Calculated properties

Compound; Symmetry; Theory; Electronic density of states near the Fermi level (within about 0.2 eV) [states/eV per atom]
monoclinic intermetallic La₄AgAuGa₄; No. 8; DFT (PBEsol); 0.826